Formula  Symmetry  System  Functional  Remark  Result  expt.
Te2O3F2  P-1  phosphorus incorporated on the oxygen sublattice (PO) (site 3 of 3), 1 out of 12  HSE06+D3  -  calculated largest eigenvalue gap in the neighborhood of the Fermi level 1.951 eV; calculated energy gap between occupied and unoccupied states 1.951 eV; total spin magnetic moment of the cell 1 μ_B; maximum local spin moment 0.407 μ_B  -
La2Te3MoO12  Pnma  -  AM05  -  calculated largest eigenvalue gap in the neighborhood of the Fermi level 3.683 eV; calculated energy gap between occupied and unoccupied states 3.683 eV  -
Mg11SbZn6S18  P1  -  PBEsol  doubtful  calculated largest eigenvalue gap in the neighborhood of the Fermi level 0.879 eV  -
KScSeTe  R3m  neutral vacancy on the selenium sublattice (VSe), 28-site supercell  r2SCAN  doubtful: the moment doesn't fit the electron count, so bands are partly filled on this k-mesh  calculated largest eigenvalue gap in the neighborhood of the Fermi level 0.879 eV; calculated energy gap between occupied and unoccupied states 0.000 eV  -
CaYAuSeTe2  Cmcm  magnesium incorporated on the gold sublattice (MgAu), 1 out of 6  PBEsol  -  calculated largest eigenvalue gap in the neighborhood of the Fermi level 0.688 eV; calculated energy gap between occupied and unoccupied states 0.000 eV  -
Sr4CaO5  I4/m  Y substituting for Ca, 1 in 4  HSE06  -  calculated largest eigenvalue gap in the neighborhood of the Fermi level 4.748 eV; calculated energy gap between occupied and unoccupied states 0.000 eV  -
Mg2CdHgTe4  I-4  As substituting for Te, 1 in 16  HSE06  -  calculated largest eigenvalue gap in the neighborhood of the Fermi level 1.686 eV; calculated energy gap between occupied and unoccupied states 0.000 eV; maximum local spin moment 0.205 μ_B  -
Pb8S4Se3Te  P-1  -  HISS+SOC  -  calculated largest eigenvalue gap in the neighborhood of the Fermi level 0.415 eV; calculated energy gap between occupied and unoccupied states 0.415 eV  -
RuAsSe  P2_1/c  iodine incorporated on the selenium sublattice (ISe), 1 out of 12  optB88-vdW  -  calculated largest eigenvalue gap in the neighborhood of the Fermi level 0.284 eV; calculated energy gap between occupied and unoccupied states 0.000 eV  -
YAgHfS4  Imma  -  HSE06  -  calculated largest eigenvalue gap in the neighborhood of the Fermi level 1.667 eV; calculated energy gap between occupied and unoccupied states 1.667 eV  -
1T-platinum disulfide  P-3m1  -  DD-RSH-CAM  -  calculated largest eigenvalue gap in the neighborhood of the Fermi level 0.967 eV; calculated energy gap between occupied and unoccupied states 0.967 eV  band gap = 0.95 eV (layer-type structure)
GaAl3P2Sb2  Amm2  -  HSE06  -  calculated largest eigenvalue gap in the neighborhood of the Fermi level 1.109 eV; calculated energy gap between occupied and unoccupied states 1.109 eV  -
LiMnPO5  P-1  germanium incorporated on the phosphorus sublattice (GeP), 1 out of 4  r²SCAN+rVV10  doubtful  calculated largest eigenvalue gap in the neighborhood of the Fermi level 1.264 eV  -
La3SbO3  P-1  germanium incorporated on the antimony sublattice (GeSb), 1 out of 4  HSE06  doubtful  calculated largest eigenvalue gap in the neighborhood of the Fermi level 0.685 eV; total spin magnetic moment of the cell 0.000 μ_B; maximum local spin moment 0.000 μ_B  -
In3Al3PAs5  R3  Si substituting for Al (site 3 of 3), 1 in 6  HSE06  -  calculated largest eigenvalue gap in the neighborhood of the Fermi level 1.100 eV; calculated energy gap between occupied and unoccupied states 0.000 eV  -
MgCd2Hg2S5  Imm2  neutral vacancy on the mercury sublattice (VHg) (site 2 of 2), 30-site supercell  HSE06  doubtful: the moment doesn't fit the electron count, so bands are partly filled on this k-mesh  calculated largest eigenvalue gap in the neighborhood of the Fermi level 1.599 eV; calculated energy gap between occupied and unoccupied states 0.000 eV; total spin magnetic moment of the cell 1 μ_B; maximum local spin moment 0.151 μ_B  -
YZn3N3  P6_3/mmc  -  HSE06  -  calculated largest eigenvalue gap in the neighborhood of the Fermi level 1.826 eV; calculated energy gap between occupied and unoccupied states 1.826 eV  -
Rb2LaBiS4  P2/m  titanium incorporated on the lanthanum sublattice (TiLa), 1 out of 4  HSE06  doubtful  calculated largest eigenvalue gap in the neighborhood of the Fermi level 2.112 eV  -
K3NaCu2As2  Pm  Mg substituting for Na, 1 in 4  LDA  -  calculated largest eigenvalue gap in the neighborhood of the Fermi level 0.792 eV; calculated energy gap between occupied and unoccupied states 0.000 eV  -
Y2MnS4  Cmc21  N substituting for S (site 4 of 4), 1 in 16  HISS  not the ground state  calculated largest eigenvalue gap in the neighborhood of the Fermi level 1.398 eV; calculated energy gap between occupied and unoccupied states 0.428 eV; total spin magnetic moment of the cell 19 μ_B; maximum local spin moment 4.549 μ_B  -
beta-TaNO  -  antimony incorporated on the nitrogen sublattice (SbN), 1 out of 16  PBEsol  doubtful: the cell isn't fully relaxed  calculated largest eigenvalue gap in the neighborhood of the Fermi level 0.680 eV; calculated energy gap between occupied and unoccupied states 0.468 eV  undoped TaNO (P21/c): band gap = 2.29 eV
ScIn3S6  P2_1/m  yttrium incorporated on the scandium sublattice (YSc), 1 out of 4  HSE06  -  calculated largest eigenvalue gap in the neighborhood of the Fermi level 2.050 eV; calculated energy gap between occupied and unoccupied states 2.050 eV  -
Ba3In2O5Cl2  I4/mmm  -  r²SCAN+D3(BJ)-ATM  -  calculated largest eigenvalue gap in the neighborhood of the Fermi level 2.229 eV; calculated energy gap between occupied and unoccupied states 2.229 eV  -
Ag13AlGa12O26  R-3  -  r2SCAN  -  calculated largest eigenvalue gap in the neighborhood of the Fermi level 1.163 eV; calculated energy gap between occupied and unoccupied states 1.163 eV  -